DFT results

Task: estimate the PBEsol on r²SCAN geometries result for the coherent twin boundary on (111) in GaSb (F-43m) (a rotation twin, under 3% tensile strain along the plane's normal, counting the work against that constant stress) (remark: not checked against measurements).
Answer: fault energy 18.1 mJ/m²

Q: What does r²SCAN+rVV10//rev-vdW-DF2 give for atomic Ni adsorbed on Al/Ni-terminated NiAl(110) precovered with 4.3 CN per nm² (surface cell area 0.94 nm²) (remark: the same calculation in rev-vdW-DF2 missed its lab check on clean surfaces; the search may have missed a lower arrangement of the layer)?
A: The formation energy (against Ni(s)) is 0.06 eV and the change in adsorption energy from the clean surface (positive if weaker) is -1.14 eV.

Q: What does PBE0-D3(BJ) give for gaseous SiBr4?
A: The Si-Br distance is 2.19 Å.

Q: What does transition-state theory on rev-vdW-DF2//r²SCAN+rVV10 give for the reaction H2Se(g) → SeH* + H* (dissociative adsorption) at the two atoms of one dimer (bare Ge and bare Ge) on otherwise H-saturated Ge(001)(2×1) (2.56 nm² surface cell) (remark: r2SCAN+rVV10 missed its lab check on barriers)?
A: The log10 of the rate constant of crossing the barrier in s⁻¹ (from the adsorbed state, 300 °C) is 11.1, the log10 of the rate constant of crossing the barrier in s⁻¹ (from the adsorbed state, 400 °C) is 11.2 and the log10 of the rate constant of crossing the barrier in s⁻¹ (from the adsorbed state, 500 °C) is 11.2.

Q: What does RPBE give for H solute atom at the [0001]-tilt Σ7 (213̄0) symmetric GB in hexagonal close-packed Ru (1 solute atom per 0.61 nm²) (remark: the same calculation in r2SCAN missed its lab check)?
A: The segregation energy from an interstitial site in bulk Ru (negative if bound) (most stable site) is -0.27 eV.

Q: What does ωB97X-D3(BJ) give for gaseous MoF5(OH)⁻ (doublet, anion of: pentafluoro(hydroxo)molybdenum)?
A: The zero-point energy is 0.664 eV, the lowest harmonic wavenumber is 110 cm-1 and the highest harmonic wavenumber is 3838 cm-1.

Task: estimate the r²SCAN+rVV10 result for an unsupported 3-cation-layer (001) slab cleaved from ferroelectric o-ZrO₂ (Pca21) (c-axis polarization, per 27 Å² cell: 1 extra F⁻ on the positive side, 1 F in place of O on the negative side) (remark: not checked against measurements).
Answer: mean bond length of F bound to 2 cations (at the polarization's negative face) 2.16 Å, mean Bader charge of F bound to 2 cations (at the polarization's negative face) -0.77 e, mean bond length of O bound to 2 cations (at the polarization's negative face) 1.99 Å, mean Bader charge of O bound to 2 cations (at the polarization's negative face) -1.20 e, mean bond length of O bound to 3 cations (at the polarization's negative face) 2.17 Å and mean Bader charge of O bound to 3 cations (at the polarization's negative face) -1.34 e

Task: estimate the HSE06-D3//r²SCAN+rVV10 result for H2S adsorbed on bare zinc-blende ZnS(110) (non-dissociative adsorption, θ = 0.82 nm⁻²) (remark: the same calculation in r2SCAN+rVV10 missed its lab check).
Answer: adsorption energy (negative if bound) -0.91 eV

Q: What does rev-vdW-DF2//r²SCAN+rVV10 give for the reaction Ru(tmm)(CO)3 → Ru(tmm)(CO)2* + CO* (Ru(tmm)(CO)3 = tricarbonyl(trimethylenemethane)ruthenium) at a full inhibitor layer of hexafluoroacetylacetone (enol) (bound by Hhfac → C5HO2F6* + ½ H2; 2.7 per nm²), less one molecule per cell, on clean Cu(111) (1.48 nm² supercell) (remark: not checked against measurements; the inhibitors move aside, over an unknown barrier)?
A: The transition-state energy (relative to the separated reactants) is -0.11 eV, the activation barrier (from the adsorbed state) is 0.44 eV, the shift of the transition-state energy by the inhibitor (inhibited less uninhibited surface, each at its best site) is -0.04 eV and the reaction energy (from the separated reactants to the adsorbed products) is -0.80 eV.

Task: estimate the ωB97X-D3(BJ) result for gaseous Ru(OH)3⁻ (singlet, anion of: trihydroxoruthenium) (remark: a ground state's spin is unsure).
Answer: Hirshfeld charge on the Ru atom 0.05 e and Hirshfeld charge on each hydroxo ligand -0.35 e

Task: estimate the HSE06//r²SCAN+rVV10 result for the reaction OH(surface) + HF(g) → F(surface) + H2O(g) on F-exchanged β-Si₃N₄(0001) (initially 6.0 OH and 6.0 NH per nm², 4.0 OH per nm² replaced by F) (1.50 nm² surface cell) (remark: not checked against measurements; the starting surface has a lower form).
Answer: mean reaction energy (from zero up to this coverage) -0.41 eV and mean reaction energy (from 2.0 per nm² up to this coverage) -0.41 eV

Q: What does HSE give for interstitial F next to interstitial F in 4H-SiC (P6₃mc) (4H polytype, charge -1, spin 1/2, about Cs symmetry, nucleus: C with 3 Si at 1.81 to 1.86 Å, with the most spin) (remark: this charge is never the stable one)?
A: The principal ¹³C hyperfine value (smallest in size) is 13.7 MHz, the principal ¹³C hyperfine value (middle in size) is 14.0 MHz, the principal ¹³C hyperfine value (largest in size) is 222 MHz and the core-polarization part of the isotropic ¹³C hyperfine coupling is -81.3 MHz.

Task: estimate the ωB97M-V/C-PCM//B3LYP-D4 with no outer waters result for the aqueous-phase complex formation equilibrium [Y(H₂O)₈]³⁺ + H₃SiO₄⁻ ⇄ [Y(H₃SiO₄)(H₂O)₇]²⁺ + H₂O (ligand, in any protonation state: silicate) (remark: the same calculation in ωB97M-V/SMD missed its lab check).
Answer: log10 of the binding constant at 25 °C 21.9

Q: What does r²SCAN-D4//ωB97X-D3(BJ) give for the dissociation of CH₂F into CHF and H in the gas phase (remark: not checked against measurements)?
A: The bond dissociation energy at 0 K is 4.24 eV.

Q: What does r²SCAN ΔSCF on r²SCAN+rVV10 geometries give for a C atom (bonded to 3 H and In; one of 3 alike) of intact adsorbed InMe3 on (101) face of alpha-cristobalite SiO₂ carrying 4.9 hydroxyls per square nanometre as single silanols (surface concentration Γ = 0.61 nm⁻²) (remark: its lab check passed, but had no case like this)?
A: The core-level C 1s binding energy (from the vacuum level of the adsorbate-free surface, calibrated to one measured line) is 288.60 eV.

Task: estimate the r²SCAN result for V_Ti in a-Ti₄₇N₃₃O₂₀ (average over sites) (remark: not checked against measurements; a learned potential made the glass; sites were chosen for an easy hop of the host's atom).
Answer: formation energy (against bulk Ti) 2.36 eV